## single cobalt adatom on Ru(0001) whose surface layer is a quarter Sn
transition-state theory on PBEsol results
remark: not checked against measurements; the added element's arrangement is assumed
per-path rate constant for hopping in the lowest-barrier direction at 25 °C: 0.0082 s⁻¹
per-path rate constant for hopping in the lowest-barrier direction at 100 °C: 6.9 s⁻¹
per-path rate constant for hopping in the lowest-barrier direction at 250 °C: 15000 s⁻¹
per-path rate constant for hopping in the lowest-barrier direction at 400 °C: 1e+06 s⁻¹

## Li₂MgTl in No. 225, at the r2SCAN equilibrium geometry
PBEsol results
ρ₀λ product (constant mean free path approximation): 11.3 ×10⁻¹⁶ Ω m²

## Ruddlesden-Popper Sr2HfO4, (001) film at 0% biaxial strain, space group P42/ncm, the ideal Ruddlesden-Popper cell's axes a ≤ b
r²SCAN+rVV10 results
remark: this method missed its lab check; r2SCAN+rVV10 missed a lab check of how strain shifts anatase's soft mode
ω_soft (E ∥ a): 135 cm^-1
soft-mode frequency along the b axis: 135 cm^-1
wavenumber of the soft transverse optical phonon polarised along c: 164 cm^-1
relative weight of the soft mode in the phonon part of the permittivity (E ∥ a): 0.17
Δε_soft/ε_ion along b: 0.17
soft-mode fraction of the ionic dielectric constant along c: 0.20

## bare TiN(100), tricarbonyl(1,3-cyclohexadiene)ruthenium adsorbed on a full inhibitor layer of bis(dimethylamino)dimethylsilane (bound by SiMe2(NMe2)2 → SiC4H12N* + C2H6N*; 1.1 per nm²), less one molecule per cell,, 1.78 nm² cell
transition-state theory on rev-vdW-DF2//r²SCAN+rVV10 results
remark: not checked against measurements; with estimated vibrations
Arrhenius activation energy of molecular desorption at 250 °C: 0.85 eV
log10 of the rate constant for non-dissociative desorption in s⁻¹ at 150 °C: 9.1
log10 of the rate constant for non-dissociative desorption in s⁻¹ at 250 °C: 11.0
log10 of the rate constant for non-dissociative desorption in s⁻¹ at 350 °C: 12.3

## hexagonal La₂O₃ in No. 164, Ni at the La position (NiLa)
HSE06 results
remark: this method missed its lab check on levels
0–0 transition energy for hole capture starting from charge state -2: 3.50 eV
Franck–Condon relaxation energy on hole trapping by the -2 charge state: 1.45 eV
mean phonon energy Eph for capture of a hole by the -2 charge state: 45 meV
classical energy barrier for hole capture by multiphonon emission at charge -2: 0.72 eV
emission peak energy for radiative hole capture in charge state -2: 2.05 eV
full width at half maximum of the emission band at 300 K for hole capture at charge -2: 0.72 eV

## 4H-SiC (space group P6₃mc) in which N replaces 6.25% of the Si atoms (3.0×10²¹ cm⁻³), neutral impurity under periodic boundary conditions, cubic-like (k) site surrounded by 4 C, site-symmetry group m (Cs), cell held at the undoped r2SCAN lattice, without spin-orbit coupling
r²SCAN results
remark: not checked against measurements; another form is close in energy, and other methods may prefer it; the valence band edge is ill-defined
calculated mean energy of the lowest minority-spin impurity band in the gap (above the valence band edge): 0.18 eV
calculated bottom of the lowest minority-spin impurity band in the gap (above the valence band edge): -0.58 eV
calculated top of the lowest minority-spin impurity band in the gap (above the valence band edge): 0.73 eV
occupancy of the lowest minority-spin impurity band in the band gap: 100 %
share on N of the lowest minority-spin impurity band in the gap: 14 %
site-projected weight on the neighbors of N (lowest in-gap impurity band, minority spin): 39 %

## clean Ge-terminated Si(001)-(2×1), neutral P atom on Si's site, lateral cell area of 2.36 nm²
r²SCAN+rVV10 results
remark: this method missed its lab check; may include the trapping of the dopant's carrier
second-layer (first subsurface layer) segregation energy, referenced to the ninth layer, negative if favourable: -0.53 eV
ΔE(9→3) between dimer rows, negative when favorable: -0.08 eV
ΔE(9→3) under a dimer row, negative when favorable: -0.45 eV
energy of the atom in the fourth layer between the dimer rows relative to the ninth layer: -0.11 eV
segregation energy to the 4th atomic layer from the 9th, under a dimer row (negative = energetically favored): -0.44 eV
E_seg, 9th → 6th layer (negative if favorable): -0.13 eV

## amorphous InGaZnO4, O atom (bonded to 1 In and 2 Ga; 3.44 Å from the defect) at an O vacancy holding one H (charge +1; as H on metal; the missing O was bonded to 2 In and 1 Ga; nearest metals Ga at 1.9 Å, In at 2.1 Å, In at 2.7 Å, In at 3.5 Å and In at 3.6 Å)
HSE06 on r²SCAN geometries results
remark: such values missed their lab check; a learned potential made the glass
¹⁷O C_Q: 5.55 MHz

## diamond-cubic Ge in Fd-3m, interstitial H next to interstitial O, at the measured lattice, charge +1, atom: Ge with 1 O at 1.91 Å and 3 Ge at 2.42 to 2.44 Å, 1.9 Å from the defect
r²SCAN ΔSCF results
remark: such values missed their lab check; one k-point can split like atoms by about 0.3 eV
initial-state contribution to the Ge 2p core-level shift relative to the perfect crystal: 0.65 eV
core-hole screening component of the germanium 2p XPS chemical shift vs. the defect-free crystal: 0.18 eV

## single Hf atom on freestanding 1H-WS₂ monolayer with an S divacancy formed by removing the top and bottom S atoms of one column, adsorbed state, 79-atom supercell of the sheet
r²SCAN+rVV10 results
HOMO level, with the atom-side vacuum level as zero: -5.23 eV
lowest unoccupied level relative to vacuum on the atom side: -3.90 eV

## rutile TiO2 in P42/mnm, F on O's site, charge 0, spin 1/2, about Cs symmetry, nucleus: Ti with 5 O at 1.98 to 2.04 Å and 1 F at 2.08 Å, with the most spin
HSE06 results
remark: hardly checked against measurements for such a metal; the orbital term is left out, and may be large
⁴⁷Ti anisotropic hyperfine coupling b (A∥ = a + 2b): 14.6 MHz

## slab model of the tetragonal HfO₂ (001) surface (P42/nmc, free-standing, 6 cation layers), Miller indices referred to a 3.6 × 3.6 × 5.2 Å cell, 3 H₂O adsorbed per 25 Å² surface cell on each side
HSE06 on r²SCAN+rVV10 geometries results
remark: not checked against measurements
bulk energy difference ΔE, parent phase minus monoclinic (P21/c) phase: 154.7 meV per cation

## outward diffusion of O at the Ni/Si-terminated NiSi(111) surface, axes b < a < c, 1.3 O atoms/nm², from its most stable site up to 2.15 Å deep to that on the surface
BEEF-vdW on rescaled rev-vdW-DF2 geometries results
remark: not checked against measurements; a host atom moved far off its site; metastable, as a structure with a displaced host atom lies over 1 eV lower; the saddle leads to a state with a displaced host atom
Ea (overall, without ZPE): 0.08 eV

## OH-terminated amorphous SiO₂ (4.1 OH nm⁻²), reaction OH* + BuNH2 → C4H10N* + H2O (BuNH2 = butylamine), slab cell with a surface area of 1.45 nm²
r²SCAN+rVV10 results
remark: not checked against measurements; one patch of a glass that a learned potential made; the gaseous product is hardly bound there; the slab has a lower form
ΔE, separated reactants → adsorbed products: 0.22 eV

## intermediate in the gas-phase oxidative addition of SiH₂Cl₂ to Ru(CH₂CHCH₂)₂ to give RuH(CH₂CHCH₂)₂(SiHCl₂), singlet state, after bond formation but before bond cleavage
r²SCAN-D4//ωB97X-D3(BJ) results
remark: not checked against measurements
H(298 K) − ΣH(free reactants, 298 K): -170.5 kJ mol⁻¹

## *Al(CH₃)BrCl → *Al(CH₃)Cl + *Br on the Al/Sc-terminated Al₃Sc(111) facet
rev-vdW-DF2 results
breaking Al-Br bond distance at the TS: 3.38 angstrom
absolute value of the transition-state imaginary frequency, frozen slab: 29 cm^-1
net charge on the adsorbate at the saddle point (Bader partitioning): -0.91 e
zero-point energy correction to the forward activation energy: 0.00 eV

## pair of neutral Cl and K atoms in vacuum, lowest-energy state found, with respect to the isolated atoms
scalar-relativistic PBE0 results
remark: not checked against measurements
interaction energy at a separation of 1 Å: 86.79 eV
interaction energy at a separation of 1.1 Å: 56.98 eV
interaction energy at a separation of 1.2 Å: 38.89 eV
interaction energy at a separation of 1.3 Å: 27.81 eV
interaction energy at a separation of 1.4 Å: 19.82 eV
interaction energy at a separation of 1.5 Å: 13.53 eV

## pair of neutral N and Cu atoms in vacuum, CM-frame energies, classical scattering off the repulsive wall of the lowest electronic state found
scalar-relativistic r²SCAN results
remark: not checked against measurements
elastic momentum-transfer cross section Qm at 100 eV: 2.01 Å²
elastic momentum-transfer cross section Qm at 300 eV: 1.14 Å²
elastic momentum-transfer cross section Qm at 1000 eV: 0.567 Å²
elastic momentum-transfer cross section Qm at 3000 eV: 0.243 Å²

## clean (111) facet of Cu, reaction Hf(NMe2)4 → Hf(NMe2)3* + NMe2* (Hf(NMe2)4 = tetrakis(dimethylamido)hafnium) at a full inhibitor layer of (dimethylamino)dimethyl(octyl)silane (bound by SiMe2(nOct)(NMe2) → SiC12H28N* + ½ H2; 1.3 per nm²), slab cell with a surface area of 1.48 nm²
r²SCAN+rVV10 results
remark: an unconfirmed saddle; the inhibitors move aside, over an unknown barrier
Hf–N distance between the reacting atoms in the transition state: 2.95 angstrom
Hf–Cu distance between the reacting atoms in the transition state: 2.87 angstrom
N–Cu distance between the reacting atoms in the transition state: 2.09 angstrom

## CuAu-ordered Ga₀.₅Al₀.₅As, Na at the Ga position (NaGa), ordered alloy, chemical potentials referenced to the elemental phases
r²SCAN with HSE06 band edges results
remark: not checked against measurements
defect formation enthalpy with the Fermi energy at midgap: 1.89 eV
preferred defect charge q with the electron chemical potential at mid-gap: -2 e

## GeH4 adsorbed on hydroxylated monoclinic ZrO2(-111), with 4.5 bridging OH per nm², coverage 0.75 per nm², intact
ωB97M-V//r²SCAN+rVV10 results
remark: not checked against measurements
Ead (negative values indicate attraction to the surface): -0.45 eV

## gaseous NbO(NH2)3, name: triamidooxoniobium
ωB97X-D3(BJ) results
remark: a structure keeps a stray imaginary mode
Hirshfeld charge q(Nb): 0.90 e
Hirshfeld charge q(O): -0.41 e
Hirshfeld charge on each NH2 ligand: -0.16 e

## OH-terminated amorphous Al₂O₃ (7.2 OH nm⁻²), Mo(CO)6 adsorbed on a full inhibitor layer of hexafluoroacetylacetone (enol) (bound by Hhfac + OH* → C5HO2F6* + H2O; 2.7 per nm²), less one molecule per cell,, 1.11 nm² periodic slab, gas held at 10 Pa
transition-state theory on rev-vdW-DF2//r²SCAN+rVV10 results
remark: not checked against measurements; one patch of a glass that a learned potential made; the slab has a lower form; with estimated vibrations
log10 of the equilibrium fractional coverage of the molecular (non-dissociated) precursor state at 250 °C, ignoring its reactions: -10.0

## RuO4 adsorbed on Si0.5Ge0.5(100)-(2×1), with one H on each dimer atom, coverage 0.82 per nm², intact
r²SCAN+rVV10 results
remark: the gap nearly closes, so it's sensitive to the cell and method; one random arrangement of the alloy; at best metastable, as a reacted form is lower in r2SCAN+rVV10; a bond of the surface opens
shortest O-Si bond length between adsorbate and surface: 1.69 angstrom
largest change in d(Ru–O) from the free to the adsorbed molecule: 0.226 angstrom